Simulation summary

## clean (100) facet of the cubic polymorph of TaN (distorted structure), surface Ta atom (bonded to 5 N, and to O and C of the adsorbate; 0.6 Å below the adsorbate-free surface's top heavy atom; one of 2 alike) beside intact adsorbed W(CO)6, coverage = 0.65/nm2
r2SCAN ΔSCF on r2SCAN+rVV10 geometries results
remark: its lab check passed, but had no case like this; the thin slab distorts; the surface is metastable, as it has a lower form; a lower magnetic state wasn't used; the slab is probably too thin, so it may be 0.4 eV off; its calibration, in a metal, may not carry over
E$_B$(Ta 4f7/2) (E$_F$ = 0, calibrated to one experimental line): 24.13 eV